DFT-r2SCAN run on La8FeCo2 intermetallic (C2/m) finished: average QTAIM atomic volume of La = 34.5 Å^3, average QTAIM atomic volume of Fe = 23.4 Å^3, average QTAIM atomic volume of Co = 24.3 Å^3
DFT-r2SCAN run on Ag7Au2Al2 intermetallic (C2/m) finished: formation energy per atom = -0.08 eV/atom